crystal	space group	system	theory	remark	result
bixbyite In$_{2}$O$_{3}$	Ia$\bar{3}$, No. 206	point defect $\mathrm{Mg_{In}}$, charge -1, on the In site with 6 O at 2.18 Å, atom: O with 3 In at 2.11 to 2.20 Å and 1 Mg at 2.15 Å, 2.1 Å from the defect	PBEsol ΔSCF on r2SCAN geometries	such values missed their lab check	core-level O 1s binding-energy shift (relative to the perfect crystal) -0.66 eV
HfO$_{2}$/SiO$_{2}$/strained-Si$_{0.75}$Ge$_{0.25}$(001) stack (Si in-plane lattice parameter)	-	O atom (bonded to 2 Si at 1.61 to 1.64 Å with an angle of 139°; 3.5 Å from the defect's centre; 0.8 Å into the amorphous SiO2 from the Si0.75Ge0.25/SiO2 interface at the channel's lower face) at a Si dangling bond (backed by two Ge and one Si) (charge 0; spin moment 1 μB; 0.6 Å into the Si0.75Ge0.25 from the Si0.75Ge0.25/SiO2 interface at the channel's lower face) in a stack	r2SCAN ΔSCF on HSE06 geometries	atoms' shifts narrowly missed their lab check; one small model of the interface; the alloy is an ordered stand-in; the mean of any spin-split line	core-level O 1s binding-energy shift (relative to the mean line inside the amorphous SiO2 on the channel's upper face without the defect) -0.80 eV
low-density non-crystalline InGaZnO$_{4}$ (mass density 5.53 g/cm³)	-	O atom (neighbours Zn at 1.91 Å (which has 4 O), Ga at 1.92 Å (5 O), Zn at 2.00 Å (4 O), Ga at 2.09 Å (4 O); 2.44 Å from the defect) at interstitial H (charge -1; as H on metal; nearest metals Ga at 1.6 Å, Zn at 2.0 Å, Ga at 2.6 Å, Zn at 3.1 Å and In at 3.2 Å)	LAK ΔSCF on r2SCAN geometries	not checked against measurements; a learned potential made the glass; usually not the lowest form at this charge; without the cell's charged background, about 0.2 eV higher per unit of positive charge	core-level O 1s binding-energy shift (relative to its element's mean in the defect-free film) -0.33 eV
a-Al$_{2}$O$_{3}$/a-InGaZnO$_{4}$ stack	-	O atom (bonded to 3 Al at 1.76 to 1.89 Å; 2.7 Å from the defect's centre; 2.4 Å into the amorphous Al2O3 from the interface) at an O vacancy (charge +2; 2.0 Å into the amorphous Al2O3 from the interface) in a stack	r2SCAN ΔSCF on HSE06 geometries	atoms' shifts narrowly missed their lab check; one small model of the interface; includes a wider rearrangement of the stack; the band offset between the layers probably has the wrong sign	core-level O 1s binding-energy shift (relative to the mean line inside the amorphous InGaZnO4 without the defect) 0.51 eV
SiO$_{2}$/Si(001) stack	-	O atom (bonded to 2 Si at 1.63 Å with an angle of 130°; 3.1 Å from the defect's centre; 2.9 Å into the amorphous SiO2 from the interface) at a Si dangling bond (backed by three Si, a model of the Pb1 centre) with added NH2 (charge 0; 0.6 Å into the amorphous SiO2 from the interface) in a stack	PBEsol ΔSCF on HSE06 geometries	atoms' shifts narrowly missed their lab check; one small model of the interface	core-level O 1s binding-energy shift (relative to the same atom without the defect) 0.10 eV; initial-state part of the O 1s shift (relative to the same atom without the defect) 0.17 eV; final-state (screening) part of the O 1s shift (relative to the same atom without the defect) -0.07 eV
HfZrO$_{4}$	Pc, No. 7	point defect $\mathrm{Y_{Hf}}$, polar orthorhombic phase, Hf and Zr in alternate (001) planes, charge -1, atom: O with 1 Zr at 2.06 Å, 1 Hf at 2.07 Å and 1 Y at 2.16 Å, 2.2 Å from the defect	r2SCAN ΔSCF	such values missed their lab check	core-level O 1s binding-energy shift (relative to the same site in the perfect crystal) -0.41 eV; core-level O 1s binding-energy shift (relative to the mean over O's sites in the perfect crystal) -0.63 eV; initial-state part of the O 1s shift (relative to the same site in the perfect crystal) -0.45 eV; final-state (screening) part of the O 1s shift (relative to the same site in the perfect crystal) 0.04 eV
amorphous mixed oxide of indium, gallium and zinc in the atomic proportions 1:4:1	-	O atom (of a hydroxyl; neighbours Ga at 1.96 Å (which has 5 O), In at 2.26 Å (6 O); H at 0.993 Å; 0.99 Å from the defect) at interstitial H (charge -1; as a hydroxyl; nearest metals Ga at 2.6 Å, In at 2.7 Å, In at 2.8 Å, In at 2.9 Å and Zn at 2.9 Å)	HSE06 ΔSCF on r2SCAN geometries	a learned potential made the glass; metals trap two of the electrons, and in HSE06 such forms are almost never as stable as charge +1; includes a lasting rearrangement of the glass; without the cell's charged background, about 0.2 eV higher per unit of positive charge	core-level O 1s binding-energy shift (relative to its element's mean in the defect-free film) -0.10 eV
alpha-quartz SiO$_{2}$	P3$_{2}$21, No. 154	point defect $\mathrm{Li_{i}}$, charge +1, atom: O with 2 Si at 1.65 Å and 1 Li at 1.98 Å, 2.0 Å from the defect	PBEsol ΔSCF on r2SCAN geometries	such values missed their lab check	core-level O 1s binding-energy shift (relative to the perfect crystal) 1.46 eV
amorphous mixed oxide of indium, gallium and zinc in the atomic proportions 10:1:1	-	O atom (of a hydroxyl; neighbours In at 2.12 Å (which has 6 O), In at 2.27 Å (5 O), In at 2.31 Å (6 O); H at 1.002 Å; 1.0 Å from the defect) at interstitial H (charge +1; as a hydroxyl; nearest metals In at 2.7 Å, In at 2.7 Å, In at 2.8 Å, In at 2.8 Å and In at 2.9 Å)	LAK ΔSCF on r2SCAN geometries	a learned potential made the glass; without the cell's charged background, about 0.2 eV higher per unit of positive charge	core-level O 1s binding-energy shift (relative to its element's mean in the defect-free film) 1.78 eV
amorphous mixed oxide of indium, gallium and zinc in the atomic proportions 1:3:6	-	O atom (neighbours Ga at 1.79 Å (which has 4 O), Zn at 1.93 Å (4 O), Zn at 1.99 Å (4 O); 3.57 Å from the defect) at an O vacancy holding one H (charge +1; as H on metal; the missing O was bonded to 1 In, 2 Ga and 1 Zn; nearest metals Ga at 1.8 Å, Zn at 1.9 Å, In at 2.6 Å, Ga at 2.9 Å and Ga at 3.3 Å)	LAK ΔSCF on r2SCAN geometries	not checked against measurements; a learned potential made the glass; includes a lasting rearrangement of the glass; without the cell's charged background, about 0.2 eV higher per unit of positive charge	core-level O 1s binding-energy shift (relative to its element's mean in the defect-free film) -0.55 eV
sapphire (Al$_{2}$O$_{3}$)	-	point defect $\mathrm{Sn_{Al}}$, charge +1, atom: O with 3 Al at 1.85 to 2.02 Å and 1 Sn at 1.97 Å, 2.0 Å from the defect	r2SCAN ΔSCF	such values missed their lab check	core-level O 1s binding-energy shift (relative to the perfect crystal) 0.85 eV; initial-state part of the O 1s shift (relative to the perfect crystal) 1.14 eV; final-state (screening) part of the O 1s shift (relative to the perfect crystal) -0.29 eV
amorphous Ga-Zn oxide (Ga:Zn = 1:5)	-	O atom (neighbours Ga at 1.90 Å (which has 4 O), Zn at 1.96 Å (4 O), Zn at 2.04 Å (4 O), Zn at 2.05 Å (4 O); 2.46 Å from the defect) at interstitial H (charge -1; as H on metal; nearest metals Ga at 1.6 Å, Zn at 2.0 Å, Zn at 2.8 Å, Zn at 2.9 Å and Zn at 3.1 Å)	r2SCAN ΔSCF	not checked against measurements; a learned potential made the glass; usually not the lowest form at this charge; includes a lasting rearrangement of the glass; without the cell's charged background, about 0.2 eV higher per unit of positive charge	core-level O 1s binding-energy shift (relative to its element's mean in the defect-free film) 0.15 eV
TiN(001)/a-HfO$_{2}$/TiN(001) MIM structure	-	O atom (bonded to 1 Al at 1.86 Å and 2 Hf at 2.02 to 2.14 Å; bonded to the added Al; 2.1 Å into the amorphous HfO2 from the electrode's outer plane) at Al on Ti's site (0.3 Å outside the electrode's outer plane) in a stack	LAK ΔSCF on r2SCAN geometries	atoms' shifts narrowly missed their lab check; one small model of the interface; the stack has a lower, rebuilt form	core-level O 1s binding-energy shift (relative to the same atom without the defect) 0.41 eV
Mo(110)-(2×1) with 0.5 ML of O in threefold hollow sites	-	O atom (bonded to C, and to 2 Mo of the surface) of intact adsorbed butanal, coverage 0.89 per nm²	PBEsol ΔSCF on r2SCAN+rVV10 geometries	not checked against measurements	core-level O 1s binding-energy shift (relative to O bonded to C in gaseous butanal, after adding the adsorbate-free surface's work function) -1.76 eV
bare W(110)	-	O atom (bonded to C; one of 3 alike) of intact adsorbed Mo(CO)6, coverage 0.88 per nm²	PBEsol ΔSCF on r2SCAN+rVV10 geometries	not checked against measurements; at best metastable, as a reacted form is lower; a charge-transfer final state, so the main line may lie higher	core-level O 1s binding-energy shift (relative to O bonded to C in gaseous hexacarbonylmolybdenum, after adding the adsorbate-free surface's work function) -2.06 eV
orthorhombic Hf$_{0.5}$Zr$_{0.5}$O$_{2}$(100) film on an amorphous Al$_{2}$O$_{3}$ substrate	-	O atom (bonded to 2 Al at 1.77 to 1.94 Å, 1 Zr at 2.13 Å and 1 Hf at 2.33 Å; 0.1 Å into the amorphous Al2O3 from the interface) in a stack	PBEsol ΔSCF on HSE06 geometries	atoms' shifts narrowly missed their lab check; one small model of the interface; the alloy is an ordered stand-in; includes this model's interface dipole	core-level O 1s binding-energy shift (relative to the mean line inside the orthorhombic Hf0.5Zr0.5O2) 0.27 eV; initial-state part of the O 1s shift (relative to the mean line inside the orthorhombic Hf0.5Zr0.5O2) -0.33 eV; final-state (screening) part of the O 1s shift (relative to the mean line inside the orthorhombic Hf0.5Zr0.5O2) 0.60 eV
amorphous mixed oxide of indium, gallium and zinc in the atomic proportions 5:1:3	-	O atom (of those within 4 Å) whose 1s level changes most at interstitial H (charge -1)	r2SCAN ΔSCF	not checked against measurements; a learned potential made the glass; without the cell's charged background, about 0.2 eV higher per unit of positive charge; some sites include a lasting rearrangement of the glass; most sites probably have a lower form	core-level O 1s binding-energy shift (relative to its element's mean in the defect-free film, mean over 16 sites) -0.45 eV; core-level O 1s binding-energy shift (relative to its element's mean in the defect-free film, lowest of 16 sites) -0.94 eV; core-level O 1s binding-energy shift (relative to its element's mean in the defect-free film, highest of 16 sites) 0.43 eV; core-level O 1s binding-energy shift (relative to its element's mean in the defect-free film, mean over the 3 sites where it's bonded to 2 In and 2 Zn) -0.50 eV; core-level O 1s binding-energy shift (relative to its element's mean in the defect-free film, mean over the 3 sites where it's bonded to 4 In) -0.31 eV
amorphous In-Ga-O with In:Ga = 3:1	-	O atom (neighbours Ga at 1.91 Å (which has 4 O), In at 2.18 Å (5 O), In at 2.29 Å (6 O), In at 2.36 Å (6 O); 3.76 Å from the defect) at an O vacancy (charge +2; the missing O was bonded to 2 In and 2 Ga; nearest metals In at 2.2 Å, Ga at 2.4 Å, In at 2.5 Å, Ga at 2.6 Å and Ga at 3.4 Å)	r2SCAN ΔSCF	not checked against measurements; a learned potential made the glass; includes a lasting rearrangement of the glass; without the cell's charged background, about 0.2 eV higher per unit of positive charge	core-level O 1s binding-energy shift (relative to its element's mean in the defect-free film) 0.59 eV
(001)-oriented monoclinic HfO$_{2}$ on amorphous SiO$_{2}$	-	O atom (bonded to 1 Si at 1.67 Å and 1 Hf at 1.92 Å with an angle of 137°; bonded to the added Hf; 2.4 Å into the amorphous SiO2 from the interface) at interstitial Hf (charge -2; 1.1 Å into the amorphous SiO2 from the interface) in a stack	PBEsol ΔSCF on HSE06 geometries	atoms' shifts narrowly missed their lab check; one small model of the interface; includes a wider rearrangement of the stack; atoms move off their sites	core-level O 1s binding-energy shift (relative to the same atom without the defect) -2.92 eV; initial-state part of the O 1s shift (relative to the same atom without the defect) -1.96 eV; final-state (screening) part of the O 1s shift (relative to the same atom without the defect) -0.96 eV
(0001)-oriented wurtzite-phase ZnO, surface-hydroxylated to 5.6 bridging OH groups/nm²	-	O atom (in C2H5O; bonded to C, and to Zn of the surface; accepting 2 H bonds from O) of reacted EtOH (split into C2H5O (on Zn) and H (on O)), coverage 0.92 per nm²	r2SCAN ΔSCF on r2SCAN+rVV10 geometries	not checked against measurements; the slab has an unscreened polarization field; other products may be lower	core-level O 1s binding-energy shift (relative to O bonded to H and C in gaseous EtOH) -4.79 eV; initial-state part of the O 1s shift (relative to O bonded to H and C in gaseous EtOH) -2.20 eV; final-state (screening) part of the O 1s shift (relative to O bonded to H and C in gaseous EtOH) -2.59 eV
bare Co(0001)	-	O atom (bonded to C, and to 3 Co of the surface; accepting an H bond from O) of intact adsorbed acetylacetone (enol), coverage 1.19 per nm²	RPBE ΔSCF on r2SCAN+rVV10 geometries	not checked against measurements	core-level O 1s binding-energy shift (relative to O bonded to C in gaseous Hacac, after adding the adsorbate-free surface's work function) -1.07 eV
amorphous In-Zn oxide (In:Zn = 1:3)	-	O atom (of a hydroxyl; neighbours Zn at 1.97 Å (which has 5 O), In at 2.10 Å (6 O); H at 1.011 Å; 1.01 Å from the defect) at interstitial H (charge +1; as a hydroxyl; nearest metals Zn at 2.3 Å, In at 2.5 Å, Zn at 2.7 Å, Zn at 2.7 Å and Zn at 2.8 Å)	HSE06 ΔSCF on r2SCAN geometries	a learned potential made the glass; includes a lasting rearrangement of the glass; without the cell's charged background, about 0.2 eV higher per unit of positive charge	core-level O 1s binding-energy shift (relative to its element's mean in the defect-free film) 0.78 eV
amorphous Ga-Zn-O with Ga:Zn = 5:1	-	O atom (neighbours Ga at 1.84 Å (which has 3 O), Ga at 1.86 Å (4 O), Zn at 1.87 Å (4 O); 2.96 Å from the defect) at an O vacancy (charge 0; the missing O was bonded to 3 Ga; nearest metals Ga at 1.5 Å, Ga at 1.6 Å, Ga at 2.2 Å, Ga at 3.4 Å and Ga at 3.7 Å)	LAK ΔSCF on r2SCAN geometries	not checked against measurements; a learned potential made the glass	core-level O 1s binding-energy shift (relative to its element's mean in the defect-free film) -0.06 eV
beta-Ga2O3	C2/m	interstitial C, charge 0, on the O site with 3 Ga at 1.84 to 1.94 Å, atom: O with 1 C at 1.26 Å and 1 Ga at 1.92 Å, 1.3 Å from the defect	r2SCAN ΔSCF	such values missed their lab check	core-level O 1s binding-energy shift (relative to the same site in the perfect crystal) 1.59 eV; core-level O 1s binding-energy shift (relative to the mean over O's sites in the perfect crystal) 1.36 eV; initial-state part of the O 1s shift (relative to the same site in the perfect crystal) 1.35 eV; final-state (screening) part of the O 1s shift (relative to the same site in the perfect crystal) 0.24 eV